First-principles data

We ran WC on tetragonal InNbHf₂ (P4/mmm) (remark: doubtful) and found that its average Fermi velocity is 3.834 10⁵ m/s.

We ran mBEEF on In3GaAl2P6 (Pmm2) (remark: doubtful: it includes the strain energy of another functional's geometry) and found that its E_form is -0.47 eV/atom.